Calculated properties

| crystal | space group | case | functional | remark | result | lab value |
|---|---|---|---|---|---|---|
| CN<sub>2</sub>OTe<sub>2</sub> | P2<sub>1</sub>2<sub>1</sub>2<sub>1</sub> | - | LDA | - | calculated VBM–CBM gap 0.37 eV | - |
| PtLi<sub>5</sub> | C2/m | using the PtAu<sub>5</sub> cell parameters | optPBE-vdW | - | calculated VBM–CBM gap 0.00 eV | - |
| Ga<sub>2</sub>AlB<sub>2</sub>P<sub>5</sub> | R3m | [0001] axis strained uniaxially by -1% | HSE06 | - | calculated VBM–CBM gap 1.48 eV | - |
| Mo<sub>4</sub>Ru<sub>3</sub>Al | Pmmm | using the Ti<sub>4</sub>Ru<sub>3</sub>Al cell parameters | rMS-RPBEl | - | electronic density of states near the Fermi level (within about 0.2 eV) 1.344 states/eV per atom | - |
| AlBiO<sub>3</sub> | C2/m | - | HSE06+BSE | - | median photon energy of the optical transitions 6.430 eV | - |
| Ti8CoZn3 | P4/mmm | - | BEEF-vdW | - | magnetic moment per atom 0.02 μ_B/atom | - |
| KInPo | P2<sub>1</sub>/m | - | PET-MAD-S 1.6 (machine-learned potential) | without LO-TO splitting | top zone-centre optical mode 170 cm⁻¹ | - |
| HgGeSe | Pmn2<sub>1</sub> | +3.6% (001) biaxial strain | r2SCAN | doubtful: it relaxed to a cell whose proportions differ from the given one's by over 8% | energy relative to the unstrained structure 7.039 meV/atom; mean in-plane normal stress in the tension-positive convention 1.163 GPa | - |
| C<sub>24</sub>H<sub>18</sub>N<sub>6</sub> | P-1 | at a pressure of 0.5 GPa | r²SCAN+D3(BJ) | - | calculated lowest direct bandgap 0.233 eV | - |
| YAgAl | P-6m2 | - | BLYP | - | electronic density of states near the Fermi level (within about 0.2 eV) 0.528 states/eV per atom | - |
| C<sub>2</sub>Br<sub>3</sub>N | P2<sub>1</sub>/c | at a pressure of 1.5 GPa | r²SCAN+D3(BJ) | - | D<sub>calc</sub> 3.609 g/cm³; ⟨d<sub>NN</sub>⟩ 1.598 Å; mean first-shell distance at the Br site 1.946 Å | - |
| C8H10N14O4 | P-1 | +1% biaxial strain in the (001) plane | HSE06+D3 | - | unit cell dimension a 5.425 Å; unit-cell parameter b 6.927 Å; lattice parameter c 10.41 Å; D<sub>calc</sub> 1.675 g/cm³; ⟨d<sub>NN</sub>⟩ 1.176 Å; minimum first-shell distance around H 1.015 Å | - |
| K5PtAgO2 | P4/mmm | - | r2SCAN | - | E<sub>f</sub> -0.76 eV/atom | - |
| Na<sub>2</sub>AgBiS<sub>4</sub> | I-4 | - | r2SCAN | - | mean atomic volume 27.6 Å³/atom | - |
| Mn<sub>5</sub>Ga<sub>3</sub> | I4/mcm | - | MACE-MPA-0 (machine-learned potential) | - | mean atomic volume 13.8 Å³/atom | - |
| 9R-ZnS | R3m | - | TM | doubtful: the cell isn't fully relaxed | calculated lowest direct bandgap 2.345 eV | ZnS (zincblende, F-43m): band gap = 3.7 eV (300 K) |